With PET-OMAD-S (machine-learned potential), we obtain for Cu2Zr2SiGeP2 (P-4m2, no. 115) (1 + 1 superlattice) a V/N of 15.0 Å³/atom.
With rev-vdW-DF2, we obtain for SnPbTeSe (Cm, no. 8) a V/N of 30.8 Å³/atom.
With PET-OMAD-S (machine-learned potential), we obtain for VTiB2 (Amm2, no. 38) (1 + 1 superlattice) a V/N of 9.6 Å³/atom.
Calculations on PtAgB (P-3m1, no. 164) (4 + 4 superlattice) with vdW-DF3-opt1 yield a V/N of 13.2 Å³/atom.
With PET-OMat-S (machine-learned potential), we obtain for Pd2Ti2SiGe (Pmc21, no. 26) (4 + 4 superlattice) a ΔH_f of -0.77 eV per atom.
With DFT (PBEsol), we obtain for Cu2RbCl2I (P21/m, no. 11) a V/N of 26.1 Å³/atom.
With HSE06 hybrid DFT, we obtain for FeAlAg2Cl6I2 (P1, no. 1) (2 + 2 superlattice) a ΔH_f of -1.03 eV per atom.
Calculations on Li2Eu2Te2HF (P-4m2, no. 115) (1 + 1 superlattice) with DFT (PBEsol) yield a bulk modulus K of 42 GPa.
With DFT-LDA, we obtain for Cd2ScN (R-3m) (remark: doubtful: it includes the strain energy of another functional's geometry) a ΔH_f of 0.16 eV per atom.
Calculations on Pt2Ni (I4/mmm) with DFT (PBEsol) yield a V/N of 13.6 Å³/atom.
Calculations on BaAg2ZnGe (Imm2) with HSE06 hybrid DFT yield a ΔH_f of -0.23 eV per atom.
With r²SCAN+rVV10+SOC, we obtain for Cd3Tl3Zr (R-3m, no. 166) (1 + 1 superlattice) an electronic DOS in a window of about ±0.4 eV centered on the Fermi energy of 0.347 states/eV per atom.
With DFT (PBEsol), we obtain for Ir2NbTiSiGe (P-6m2, no. 187) (2 + 2 superlattice) a shear modulus (VRH average) of 96.21 GPa, a VRH-averaged elastic modulus E of 253.9 GPa, an elastic constant C11 of 416.7 GPa, an elastic constant C12 of 248.9 GPa, an elastic constant C13 of 102.6 GPa and an elastic constant C33 of 396.7 GPa.
With PET-OMat-S (machine-learned potential), we obtain for GaFeMn2 (P4/mmm, no. 123) (remark: doubtful: it relaxed to a cell whose proportions differ from the given one's by over 8%) a V/N of 12.0 Å³/atom.
Calculations on orthorhombic NiGe (Pnma, no. 62) with DFT (PBEsol) yield an electronic DOS in a window of about ±0.4 eV centered on the Fermi energy of 0.314 states/eV per atom.
With DFT-LDA, we obtain for HfTiBr6 (P-31m) an electronic DOS in a window of about ±0.4 eV centered on the Fermi energy of 0.525 states/eV per atom.
Calculations on Cr2Co2SiGe (P-3m1) (2 + 2 superlattice) with LAK (remark: doubtful: it includes the strain energy of another functional's geometry) yield a ΔH_f of 0.08 eV per atom.
Calculations on Hf4Au2AlIn (P4/mmm) (1 + 1 superlattice) with r2SCAN meta-GGA yield an electronic DOS in a window of about ±0.4 eV centered on the Fermi energy of 0.781 states/eV per atom.
Calculations on NbIr3 (P63/mmc) with HSE06 hybrid DFT yield an electronic DOS in a window of about ±0.4 eV centered on the Fermi energy of 0.284 states/eV per atom.
Calculations on Ba2TaNbO6 (P4/mmm) (1 + 1 superlattice) with DFT (PBEsol) yield a ΔH_f of -2.99 eV per atom.
Calculations on Ir6NbTa (P-3m1, no. 164) (2 + 2 superlattice) with DFT-LDA (remark: doubtful: it includes the strain energy of another functional's geometry) yield a ΔH_f of -0.66 eV per atom.
With DFT (PBEsol), we obtain for Hf2YC3 (P-3m1, no. 164) an electronic DOS in a window of about ±0.4 eV centered on the Fermi energy of 0.322 states/eV per atom.
Calculations on hexagonal Gd2O3 with r²SCANh yield a largest single-site spin moment (m_max) of 6.779 Bohr magnetons.
Calculations on CsAuSe (Cmcm) with HSE06 hybrid DFT yield a hole eff. mass (directional harmonic avg.) of 0.834 m₀.
With optB88-vdW, we obtain for CdPt2Ca2 (Immm, no. 71) an electronic DOS in a window of about ±0.4 eV centered on the Fermi energy of 0.394 states/eV per atom.
Calculations on GaCuAgSc (F-43m, no. 216) with HSE06 hybrid DFT yield a V/N of 16.4 Å³/atom.
Calculations on InFe2 (P-3m1, no. 164) with DFT (PBEsol) yield a V/N of 14.0 Å³/atom.
Calculations on CdSnSe (Cmme) with HSE06 hybrid DFT yield a calculated bandgap energy of 0.00 eV.
With DFT (PBEsol), we obtain for GaNbTaC (Pm, no. 6) (1 + 1 superlattice) an electronic DOS in a window of about ±0.4 eV centered on the Fermi energy of 0.333 states/eV per atom.
Calculations on Ag2RhRuW4 (P4/mmm, no. 123) (1 + 1 superlattice) with r2SCAN meta-GGA yield a density of 15.60 g cm⁻³, a mean NN distance of 2.723 Å, a cell length a of 5.492 Å, a cell length c of 4.077 Å, an average nearest-neighbor distance around Ru (CN = 12) of 2.778 Å and an average nearest-neighbor distance around Rh (CN = 12) of 2.807 Å.
Calculations on Ba2Mg4Au2ZnCd (P4mm) (2 + 2 superlattice) with r2SCAN meta-GGA yield a density of 5.940 g cm⁻³, a mean NN distance of 2.959 Å, a cell length a of 4.556 Å, a cell length c of 25.41 Å, an average nearest-neighbor distance around Zn (CN = 5) of 2.856 Å and an average nearest-neighbor distance around Cd (CN = 5) of 2.978 Å.
With r²SCAN+D3(BJ), we obtain for Sc4AuAg2Cd (R-3m) a ΔH_f of -0.47 eV per atom.